PbSnHgSe3 (P21/m)
functional: hybrid DFT (HSE06)
energy of formation: -0.4 eV/atom

NiAl8MoTa2 (P3m1)
functional: SOGGA
remark: doubtful: it includes the strain energy of another functional's geometry
energy of formation: -0.2 eV/atom

ZrMo2Se5Te (P3m1)
functional: r2SCAN+rVV10
energy of formation: -0.7 eV/atom

K2NiF4-type calcium orthogermanate (I4/mmm)
functional: DFT-LDA
energy of formation: -2.8 eV/atom